When LiBaSrPt (F-43m) is calculated with r²SCAN, the ρ is 6.09 g/cm3, the E_coh is 3.13 eV per atom and the N(E_F) is 0.794 per eV per atom.